Computed values

Boltzmann equation in r2SCAN predicts that YInO3 (P63cm) has a relative coherence contribution to the lattice thermal conductivity at room temperature (BTE, r2SCAN) of 4.37 %, an anisotropy factor κ_lat(max)/κ_lat(min) at room temperature from the BTE with the r2SCAN meta-GGA of 1.10, a lattice contribution to the thermal conductivity along the least conducting axis at room temperature, calculated by solving the BTE with the r²SCAN functional of 12.12 W/(m K), a mean fractional phonon linewidth at room temperature from r²SCAN Boltzmann transport calculations of 1.76 % and a Tr(κL)/3 (r2SCAN, T = 300 K) of 12.5 W/(m K).

DFT-HSE06 predicts that Be4TeO7 (F-43m, cubic) has a calculated band gap of 3.53 eV.

DFT-HSE06 gives AlVO2(OH)2 (C2/m, monoclinic) a calculated band gap of 3.13 eV.

DFT-r2SCAN gives Lu2GaSi (Amm2, orthorhombic) a calculated band gap of 0.00 eV.

r2SCAN+U predicts that sodium cuprate(III) (Pmmn, orthorhombic) has a magnetic moment of 0.00 μB/atom.

DFT-r2SCAN gives ZnAl (P6_3/mmc, hexagonal) an Ep,mid/Ep,max of the three principal plasma energies of 1, a solar absorptance of a flat surface of 9 %, a visible light transmission (VLT) at 10 nm film thickness of 9 %, a plasmonic FOM (−Re ε/Im ε) at 633 nm of 2.76, a reflectance at 633 nm of 92 % and a polarization-dependent reflectance difference (633 nm) of 3 points.

DD-r2SCANH with spin-orbit coupling gives Zn2InPSe2 (R3m) a DD-r²SCANH Eg(min. direct) − Eg(fundamental) of 0.00 eV.

DFT-r2SCAN predicts that Li4UO3NF (Cm, monoclinic) has a formation enthalpy of -2.46 eV per atom.

strained cells' stresses (r2SCAN+rVV10) predicts that WRe2Te4 (P-1, triclinic) (temperature: 600, bands: hse06, carriers: electrons, doping: 19) has a longitudinal modulus used as AMSET input of 93 GPa.

r2SCANh gives Ca5Ge4Te9 (P-3m1, trigonal) a calculated Eg^dir of 2.24 eV, a calculated band-gap energy (incl. SOC) of 1.99 eV, a theoretical density of 5.02 g/cm³ and an energy above the convex hull of competing phases of 103 meV atom⁻¹.

DFT-r2SCAN gives Ba6Cu3Sn3SbSe16 (R3c, rhombohedral) (temperature: 300) a lattice contribution to the c-axis thermal conductivity at room temperature from Boltzmann transport theory at the r2SCAN level of 0.71 W/(m K).

r2SCAN+rVV10 gives NaGeS (P-3m1, trigonal) a volume of 24.3 Å³/atom.

derived from AMSET without the carriers' screening of phonons (r2SCAN's bands fitted to HSE06's, with spin-orbit coupling), and from the phonons' Boltzmann equation (r2SCAN+rVV10) gives Ag3NbSe4 (P-43m, cubic) (temperature: 300) a dimensionless figure of merit at 900 K, optimised over electron concentration, with the phonon thermal conductivity scaled from 300 K of 1.48.

r2SCAN+U gives caesium tetramolybdate (R3, rhombohedral) (temperature: 300) a κph ∥ c (300 K, BTE, r2SCAN with Hubbard U) of 0.53 W/(m K).

DFT-HSE06 gives HgTe3 (C2, monoclinic) a calculated band gap of 0.82 eV.

r2SCAN+rVV10 gives KNa3Mg2Si2S8 (P422, tetragonal) a theoretical density of 2.33 g/cm³ and an E_coh of 3.89 eV per atom.

r2SCAN+U gives CuZn2As2O6 (Pbam) a theoretical density of 4.26 g/cm³ and an energy above the convex hull of competing phases of 19 meV atom⁻¹.

DD-RSH-CAM with spin-orbit coupling predicts that tetragonal perovskite RbTaO3 (P4mm) has a calculated lowest direct band-to-band transition energy minus band gap in DD-RSH-CAM of 0.65 eV.

DFT-HSE06 predicts that MgHg3Te4 (P-43m, cubic) has a calculated Eg^dir of 0.77 eV.

r2SCAN with the coupling to phonons predicts that Pr6OsTe2 (P-62m, hexagonal) has a γ (r2SCAN) of 25.27 mJ/(mol K²).

DFT-PBEsol gives Cu9Al3Ge (P-43m, cubic) a theoretical density of 7.48 g/cm³, an energy above the convex hull of competing phases of 24 meV atom⁻¹ and a DOS(EF) of 0.19 per eV per atom.

optB86b-vdW gives AuGe2 (Pbca, orthorhombic) a volume of 19.8 Å³/atom.

DFT-r2SCAN predicts that lanthanum tritelluride (Cmcm, orthorhombic) has a volume of 33.4 Å³/atom.

DFT-r2SCAN gives PdZn(5 1 1) surface (Cmmm, orthorhombic) an E_vac − EF of 4.69 eV.